Computed values

When P substituting for C (site 2 of 2) in W2C [P-31m] (1 in 9) is calculated with DFT (PBE), the unit-cell parameter a is 5.317 Å, the cell length c is 4.801 Å, the average of the 6 shortest interatomic distances from the doping site is 2.319 Å and the relative change in volume per atom is 3.156 %.
We ran DFT (PBE) on Ga<sub>3</sub>AlN<sub>4</sub>(11-20) surface [P3m1, #156] (8.0-Å-thick slab) and found that its E<sub>vac</sub> − E<sub>CBM</sub> is 3.95 eV.
We ran DFT-LDA on GaAlN2 [P3m1] and found that its calculated minimum direct energy gap is 2.885 eV.
We ran DFT (PBE) on the neutral boron vacancy (V<sub>B</sub>) in AlB2-type yttrium diboride (24-atom supercell, Y-rich conditions) and found that its defect formation enthalpy ΔH<sub>f</sub> is 1.25 eV.